Calculated properties

* wurtzite ZnO with Ga on 12.5% of the cation sites and compensating vacancies on 6.25% of the cation sites, stress-free, one quasi-random Zn39Ga6O48 cell, lowest unconstrained path found for polarization reversal in 48 formula units: HSE06 on r²SCAN+rVV10 geometries calculated band gap (at the transition state) 2.48 eV
* WO(C2H5)Cl3(a) → WO(C2H4)Cl3(a) + H(a) on the W(110) facet: harmonic transition-state theory on optB88-vdW//rev-vdW-DF2 (remark: the same calculation in rev-vdW-DF2 missed its lab check on barriers) log10 of the backward rate constant in s⁻¹ (300 °C, per site at unit coverages) -0.2
* the gas-phase ligand exchange GeH(CH3)3 + Al(CH3)3 → Ge(CH3)4 + AlH(CH3)2: r²SCAN-D4//ωB97X-D3(BJ) (remark: not checked against measurements) activation enthalpy at 298 K (from separated reactants, singlet path) 83.2 kJ/mol
* freestanding (001)-oriented ZrO2 thin film 6 cation layers thick, cut from the ferroelectric orthorhombic Pca2_1 phase, polar axis c, with 1 × (O²⁻ added on the positive face and O²⁻ taken off on the negative face) per 27 Å² cell, faces named by its polarization as cut: HSE06 on r²SCAN+rVV10 geometries (remark: not checked against measurements; the film left that phase as it relaxed, and what it became depends on the search) excess energy per surface area (mean of both faces, relative to the crystal) 1.276 J/m², energy relative to the bulk monoclinic (P21/c) phase 416.9 meV per cation, vacuum level at the polarization's positive face minus that at its negative face 0.00 eV
* amorphous gallium zinc oxide with an atomic Ga:Zn ratio of 1:2, Zn atom (bonded to 4 O; 3.03 Å from the defect) at interstitial H (charge -1; as H on metal; nearest metals Zn at 1.6 Å, Zn at 1.7 Å, Ga at 2.7 Å, Zn at 3.0 Å and Ga at 3.5 Å): HSE06 on r²SCAN geometries (remark: such values missed their lab check; a learned potential made the glass; usually not the lowest form at this charge; includes a lasting rearrangement of the glass) quadrupole coupling C_Q of ⁶⁷Zn -23.1 MHz
* GeSe (amorphous), reaction Ge-Se + H2 → Ge-H + H-Se of one molecule with one Ge-Se bond, one typical site, bond length 2.38 Å, attacked Ge bound to 2 Se and 2 Ge, leaving Se bound to 2 Ge with a bond angle of 105°: PBE0-D3(BJ) on r²SCAN+rVV10 geometries (remark: the same calculation in r2SCAN+rVV10 missed its lab check on reaction energies; a learned potential made the glass) reaction energy (from the free gas and the empty glass, negative if favourable) 1.21 eV
* diffusion of Ni along the fcc Rh Σ5 (210)[001] symmetric tilt GB: DFT (r2SCAN) (remark: this method missed its lab check) migration barrier of the pair of substitutional Ni and a vacancy on Rh sites (along [001]) 1.23 eV, migration barrier of the pair of substitutional Ni and a vacancy on Rh sites (along [1-20]) 1.50 eV, migration barrier of the Ni interstitial or interstitialcy (along [001]) 1.28 eV, migration barrier of the Ni interstitial or interstitialcy (along [1-20]) 1.91 eV
* atomic Cl adsorbed on Si-terminated PtSi(011) (axes b < a < c) precovered with 15.8 Si per nm², 1.58 nm² cell: optB88-vdW//rev-vdW-DF2 (remark: the same calculation in rev-vdW-DF2 missed its lab check on clean surfaces; the surface itself rearranges; the layer rearranges into a lower form than its reference; the search may have missed a lower arrangement of the layer) adsorption energy (negative if bound) -3.90 eV, change in adsorption energy from the clean surface (positive if weaker) -0.11 eV
* gas-phase reaction AlMeCl2(OMe2) → AlMeCl2 + Me2O: a collision-limit estimate on ωB97M-V//PBE0-D3(BJ) (remark: not checked against measurements) log10 of an upper bound on the high-pressure rate constant in s⁻¹ (200 °C) 5.7, log10 of an upper bound on the high-pressure rate constant in s⁻¹ (300 °C) 7.9, log10 of an upper bound on the high-pressure rate constant in s⁻¹ (400 °C) 9.4
* amorphous indium zinc oxide with an atomic In:Zn ratio of 1:2, Zn atom (bonded to 4 O; 3.79 Å from the defect) at an O vacancy holding one H (charge +1; as H on metal; the missing O was bonded to 3 In and 2 Zn; nearest metals Zn at 1.9 Å, In at 2.1 Å, In at 2.5 Å, In at 2.7 Å and Zn at 2.7 Å): LAK on r²SCAN geometries (remark: such values missed their lab check; a learned potential made the glass) quadrupole coupling C_Q of ⁶⁷Zn -17.4 MHz
* amorphous In-Ga-Zn oxide (In:Ga:Zn = 5:1:6), Zn atom (bonded to 5 O; to 4 O without the defect; 3.78 Å from the defect) at interstitial H (charge -1; as H on metal; nearest metals Zn at 1.6 Å, In at 2.6 Å, Zn at 2.7 Å, Ga at 3.1 Å and Zn at 3.1 Å): DFT (r2SCAN) (remark: not checked against measurements; a learned potential made the glass; usually not the lowest form at this charge; includes a lasting rearrangement of the glass; without the cell's charged background, about 0.2 eV higher per unit of positive charge; with the core hole its sign may differ) initial-state Zn 1s binding-energy shift (relative to its element's mean in the defect-free film) -0.03 eV, initial-state Zn 1s binding-energy shift (relative to the same atom without the defect) -0.30 eV
* non-crystalline In–Ga–Zn oxide with [In]:[Ga]:[Zn] = 1:2:1, O atom (bonded to 3 In and 1 Ga; 3.57 Å from the defect) at an O vacancy holding one H (charge -1; as H on metal; the missing O was bonded to 1 In and 2 Zn; nearest metals Zn at 1.7 Å, Zn at 1.9 Å, In at 2.3 Å, Ga at 3.3 Å and Ga at 3.7 Å): DFT (r2SCAN) (remark: not checked against measurements; a learned potential made the glass; metals trap two of the electrons, and in HSE06 such forms are almost never as stable as charge +1; without the cell's charged background, about 0.2 eV higher per unit of positive charge; with the core hole its sign may differ) initial-state O 1s binding-energy shift (relative to its element's mean in the defect-free film) 0.42 eV, initial-state O 1s binding-energy shift (relative to the same atom without the defect) 0.22 eV
* a shorted capacitor of tetragonal (P4mm) BaTiO3 (001) between Pt(001) electrodes, 17 cation planes thick, ending in BaO, fcc Pt strained to fit the film, abrupt single-domain model, with La in place of all the outermost cations at its top interface, polarized away from the top interface: r²SCAN+rVV10 (remark: not checked against measurements) out-of-plane electric field in the film (negative if it opposes the polarization) 0.7 MV/cm
* bare Co(0001) surface, surface Co atom (bonded to 9 Co, and to N of the adsorbate; 0.2 Å above the adsorbate-free surface's top heavy atom; one of 2 alike) beside the adsorbed product of the step SiH3(NiPr2) → SiH3* + NiPr2*, 1.19 nm⁻² coverage: r²SCAN ΔSCF on r²SCAN+rVV10 geometries (remark: its lab check passed, but had no case like this; the product may have lower forms; about the mean of a spin-split line) core-level Co 2p3/2 binding-energy shift (relative to the substrate's own line) -0.03 eV, initial-state part of the Co 2p3/2 shift (relative to the substrate's own line) -0.05 eV, final-state (screening) part of the Co 2p3/2 shift (relative to the substrate's own line) 0.02 eV
* amorphous gallium zinc oxide with an atomic Ga:Zn ratio of 2:1, Ga atom (neighbours O at 1.83, 1.84, 1.88 and 1.92 Å; nearest metal Ga at 3.09 Å; 2.63 Å from the defect) at an O vacancy (charge +2; the missing O was bonded to 2 Ga and 1 Zn; nearest metals Ga at 2.3 Å, Ga at 2.5 Å, Ga at 2.6 Å, Zn at 3.1 Å and Ga at 3.4 Å): LAK on r²SCAN geometries (remark: such values missed their lab check; a learned potential made the glass) quadrupole coupling C_Q of ⁷¹Ga -18.7 MHz, field-gradient asymmetry η 0.26
* Co occupying an Al site at the coincidence-site-lattice Σ3 (112)[1-10] symmetric tilt boundary in L1_2 Al3Sc, A = 1.64 nm² per solute: RPBE (remark: not checked against measurements) segregation energy from a substitutional site in bulk Al3Sc (negative if bound) (most stable site) -0.24 eV
* amorphous In-Ga-Zn oxide (In:Ga:Zn = 1:3:2), H atom (neighbours Ga at 1.53 Å (which has 3 O); nearest O at 2.35 and 2.58 Å) at an O vacancy holding one H (charge -1; as H on metal; the missing O was bonded to 2 Ga and 1 Zn; nearest metals Ga at 1.6 Å, Zn at 1.7 Å, Ga at 1.9 Å, Ga at 2.9 Å and Zn at 3.4 Å): LAK on r²SCAN geometries (remark: such values missed their lab check, which had only other elements; a learned potential made the glass; it may ionize in a larger cell; metals trap two of the electrons, and in HSE06 such forms are almost never as stable as charge +1) quadrupole coupling C_Q of ²H 0.084 MHz, field-gradient asymmetry η 0.08
* Ru(C2H5)Cp(CO)2* → Ru(C2H4)Cp(CO)2* + H* on Ru(10-15) precovered with 8.9 NH per nm², supercell area of 1.69 nm²: rev-vdW-DF2 C-H distance in the transition state (breaking bond) 1.50 Å, magnitude of the transition state's imaginary frequency (rigid slab) 714 cm-1, net Bader charge on the adsorbate in the transition state -1.11 e, zero-point correction to the forward barrier -0.17 eV
* amorphous Si30B8O72 (borosilicate glass, 4 B : 15 Si), reaction B-O + H2 → B-H + H-O of one molecule with one B-O bond, B–O site (1.38 Å, chosen for a low product energy), transition state: attacked B bonded to 3 O, leaving O to 2 B, angle 130° relative to the bond: r²SCAN+rVV10 (remark: the glass is a bond-switching model) imaginary wavenumber with the rest of the glass held still 1315 cm-1, distance from the attacked B to the leaving O 1.62 Å, distance from the attacked B to the molecule's attacking H 1.37 Å, distance from the molecule's attacking H to the transferred H 1.07 Å, distance from the leaving O to the transferred H 1.20 Å
* rutile tin(IV) oxide in P42/mnm, #136, F_O-Ga_Sn pair, charge +1, spin 1/2, about Cs symmetry, nucleus: O with 1 Ga at 1.97 Å and 2 Sn at 2.09 to 2.10 Å, 2.77 Å from the atom with the most spin, mean of 2 alike: hybrid DFT (HSE06) isotropic ¹⁷O hyperfine coupling a -4.30 MHz, axial ¹⁷O hyperfine coupling b (A∥ = a + 2b) -5.43 MHz, quadrupole coupling eQVzz/h of ¹⁷O 6.59 MHz, field-gradient asymmetry η 0.20, net spin on the atom (in its Voronoi cell) 0.028 electrons, net s spin on the atom (in its PAW sphere) 0.001 electrons
* bare Cu2O(111), C atom (bonded to 3 F and C; one of 2 alike) of intact adsorbed hexafluoroacetylacetone (enol), coverage 0.81 per nm²: r²SCAN ΔSCF on r²SCAN+rVV10 geometries (remark: its lab check passed, but had no case like this; another termination may be more stable; the surface is metastable, as it has a lower form; includes a rearrangement of the slab; at best metastable, as a reacted form is lower; less sure, as electrons probably drifted into a level that the hole pulls down) core-level C 1s binding energy (from the vacuum level of the adsorbate-free surface, calibrated to one measured line) 296.83 eV
* reaction NiCp(NO)* → Ni(Cp)* + NO* on Si-terminated NiSi2(111) precovered with 15.6 Ni per nm², supercell area of 1.15 nm²: harmonic transition-state theory on rev-vdW-DF2 (remark: this method missed its lab check on clean surfaces' barriers; may be too fast, as any rise to the separated fragments isn't counted) log10 of the forward rate constant in s⁻¹ (200 °C) 2.3, log10 of the forward rate constant in s⁻¹ (300 °C) 4.1, log10 of the forward rate constant in s⁻¹ (400 °C) 5.4, log10 of the reaction probability per collision from the gas (300 °C) 0.0
* amorphous In-Zn oxide (In:Zn = 1:3), O atom (neighbours Zn at 1.89 Å (which has 3 O), Zn at 2.07 Å (4 O), In at 2.17 Å (6 O), In at 2.26 Å (5 O); 2.56 Å from the defect) at an O vacancy (charge +2; the missing O was bonded to 1 In and 3 Zn; nearest metals Zn at 2.2 Å, Zn at 2.2 Å, In at 2.6 Å, Zn at 2.6 Å and Zn at 3.5 Å), 1 eV broadening, energy scale calibrated to ZnO's measured peak: r²SCAN with half a core hole (remark: such values missed their lab check; a learned potential made the glass) onset of the O K-edge absorption (where the cross-section reaches 0.25 Mb) 531.47 eV, centroid of the O K-edge absorption (over 528 to 548 eV) 538.42 eV, peak energy of the O K-edge absorption (1st of 3 peaks) 534.1 eV, peak energy of the O K-edge absorption (2nd of 3 peaks) 537.8 eV, peak energy of the O K-edge absorption (3rd of 3 peaks) 543.6 eV
* amorphous SiO2 surface with 4.1 OH groups per nm², band of the bend of OH bonded to Si (mixed with the Si-O stretch of OH bonded to Si; 2 modes per cell) at the reacting site before the step O-H* + O-HfI3* → (O)2HfI2* + HI (earlier: HfI4 binds at O-H and loses I as HI), 1.5 nm² surface cell: DFT-PBEsol (remark: not checked against measurements; one small patch, and a learned potential made the glass; rough, from few k-points) infrared intensity (per cell, summed over both in-plane directions) 500 km/mol
* one cesium atom on an unsupported 1H-MoTe2 monolayer with a pair of tellurium vacancies stacked directly above one another in the two faces: HSE06+rVV10 on r²SCAN+rVV10 geometries (remark: not checked against measurements) barrier to pass through the sheet from where it lands 1.14 eV
* interstitial O in amorphous In-Ga-O with an In/Ga atomic ratio of 1/1, site hosting a peroxide anion at net defect charge 0, cation–O distances 1.90 Å (Ga), 2.18 and 2.53 Å (both In) for one atom, 2.13 and 2.43 Å (both In) for the other: DFT (r2SCAN) (remark: a learned potential made the glass; not checked against measurements, and a related check on crystals missed; the RPA puts such levels lower in energy; one site in one model) transition level below conduction band (0/-2) 1.05 eV
* amorphous Ga2O3, Ga atom (bonded to 5 O; 3.13 Å from the defect) at an O vacancy holding two H (charge +2; as one H on metal and a hydroxyl; the missing O was bonded to 3 Ga; nearest metals Ga at 1.8 Å, Ga at 1.8 Å, Ga at 2.3 Å, Ga at 2.9 Å and Ga at 3.3 Å): DFT (r2SCAN) (remark: such values missed their lab check; a learned potential made the glass) quadrupole coupling C_Q of ⁷¹Ga -17.9 MHz, field-gradient asymmetry η 0.42
* SiF3I* → SiF3* + I* on the Si-terminated Mo5Si3(110) surface: harmonic transition-state theory on RPBE//rev-vdW-DF2 (remark: the reactant is unbound in this method, so this means little) log10 of the forward rate constant in s⁻¹ (200 °C) 9.7, log10 of the forward rate constant in s⁻¹ (300 °C) 10.2, log10 of the forward rate constant in s⁻¹ (400 °C) 10.5
* hafnon (hafnium(IV) silicate), F_O-P_Si pair, charge 0, atom: P with 3 O at 1.57 to 1.59 Å and 1 Si at 2.33 Å, part of the defect: PBEsol ΔSCF on r²SCAN geometries (remark: such values missed their lab check, which had only other elements) core-level P 2p binding-energy shift (relative to P on Si's site at charge +1) -2.31 eV
* a-HfO2-coated a-InGaZn4O7, O atom (bonded to 1 H at 0.99 Å, 1 Zn at 2.01 Å and 1 In at 2.10 Å; bonded to the added H; 5.0 Å into the amorphous InGaZn4O7 from the interface) at Hf on Zn's site with added H (charge +3; 3.5 Å into the amorphous InGaZn4O7 from the interface) in a stack: HSE06 ΔSCF (remark: atoms' shifts narrowly missed their lab check; one small model of the interface; includes a wider rearrangement of the stack) core-level O 1s binding-energy shift (relative to the mean line inside the amorphous InGaZn4O7 without the defect) 1.31 eV
* an NbOI2-type monolayer of TaOBrI (Br above, I below), relaxed from a polar start: DFT (LDA) (remark: not checked against measurements; it has no polar well) lattice constant along the metal-oxygen chain axis 3.832 Å, lattice constant along the halogen-bridged axis 7.123 Å, thickness between its outer atomic planes 4.36 Å, metal dimerization (long minus short metal-metal distance across the halogen bridges) 1.128 Å, electrostatic potential step (vacuum above minus below) -0.562 V
* gas-phase ion-pair formation e⁻ + GeCl3(OMe) → GeCl2(OMe)⁺ + Cl⁻ + e⁻: CCSD(T)//ωB97X-D3(BJ) (remark: not checked against measurements) thermochemical threshold energy at 0 K 8.37 eV